alpha-quartz SiO2, Sb_{Si} center, charge 0, spin 1/2, about C1 symmetry, nucleus: O with 1 Si at 1.62 Å and 1 Sb at 1.97 Å, 1.97 Å from the atom with the most spin
functional: DFT-HSE06
¹⁷O Fermi contact term: -99.7 MHz
¹⁷O anisotropic HFCC A_aniso (A∥ = A_iso + 2A_aniso): -40.9 MHz
¹⁷O quadrupole coupling constant: -5.02 MHz
nuclear quadrupole coupling asymmetry η: 0.87
integrated spin magnetization in the atom's Voronoi volume: 0.234 electrons
spin-up minus spin-down s occupation in the atom's PAW sphere: 0.013 electrons